Calculated properties

crystal  case  theory  remark  result
adsorbate-free Si(100) with buckled Si-Si dimers in a p(2×2) arrangement  O atom (in CHO2; bonded to C, and to Si of the surface) of reacted HCOOH (split into CHO2 (on Si) and H (on Si)), coverage 0.85 per nm²  r2SCAN ΔSCF on r2SCAN+rVV10 geometries  other products may be lower  O 1s core-electron binding energy (CEBE) from the adsorbate-free substrate's vacuum level on a scale anchored to one measured line 537.72 eV
thermal ALD of TaSi2 on Si-terminated TaSi2(10-12) from TaF5, then SiH2Cl2  doses: 10 Pa for 2 s then 100 Pa for 10 s, with 5 s purges  a mean-field microkinetic model on RPBE//rev-vdW-DF2 (worse than guessing on published processes)  this model missed its lab check; some by-products' volatility is assumed; saturation is unsure, as dense layers rebuild the surface; no growth of TaSi2; that may be false, as this functional puts deposition too far uphill  net Si loading per cycle at T = 400 °C 0.00 atoms/nm²; net Ta loading per cycle at T = 400 °C 0.00 atoms/nm²
Co at the Σ5 (001) twist grain boundary in fcc Cu  substituting on the most open Cu site, one solute atom per 0.64 nm²  r2SCAN  this method missed its lab check  segregation energy ΔE_seg from a bulk Cu substitutional site (negative if bound) -0.06 eV
surface reaction CNH2* → CNH* + H* on the Al-terminated γ-TiAl(110) surface  -  rev-vdW-DF2  -  N-H separation at the saddle point for the dissociating bond 1.33 Å; transition-state imaginary-mode wavenumber with immobile slab atoms, sign dropped 1201 cm-1; Q_ads^TS (Bader, net) -2.10 e; ZPE correction to E_a,fwd -0.19 eV